DFT results

Q: What does r2SCAN with HSE06 band edges give for Pb on the Ga site (Pb_{Ga}) in wurtzite GaN (μi = μi(pure element) for every species) (remark: not checked against measurements)?
A: The defect formation energy E^f for a mid-gap Fermi level is 3.65 eV and the favored charge state for the Fermi level at the gap center is 1 e.

Q: What does r²SCAN give for a molecule of O2 occupying an interstice in an amorphous oxide of In and Zn in the atomic ratio 1:2 (at a site beside a void where it rests at charge 0 as a triplet O2 molecule, with O bonded to no metal, and O bonded to Zn at 2.34 Å, Zn at 2.44 Å, Fermi level at the conduction band minimum, against O2 gas) (remark: a learned potential made the glass; not checked against measurements, and a related check on crystals missed; without dispersion; one site in one model; includes a lasting rearrangement of the glass)?
A: The E_f (q = 0) is 0.85 eV.